Computed values

Compound  Space group  Case  Method  Remark  E_vac − E_CBM [eV]
GaBN2  P3m1  (11-20) face, film thickness 8.6 Å  DFT (r2SCAN)  -  2.91
K4ThO4  C2/m  (010) surface, 5.6 Å film  hybrid DFT (HSE06)  -  1.38
Mo2SSe2Te  Cm  2D sheet, 4L  mTASK  doubtful  3.67
magnesium tin nitride  I-42d  (110) face, film thickness 6.8 Å  hybrid DFT (HSE06)  -  3.93
Sc2Te3  Immm  (010) surface, 8.7 Å film  hybrid DFT (HSE06)  -  4.09
MgCdZnSe3  Imm2  (010) surface, 4.2 Å film  PBEsol+D3(BJ)  -  3.71
CdSbP  C2  (100) face, film thickness 6.6 Å  DFT (r2SCAN)  -  4.38
In2Ga3As2Sb3  Imm2  (010) face, film thickness 8.6 Å  hybrid DFT (HSE06)  -  3.89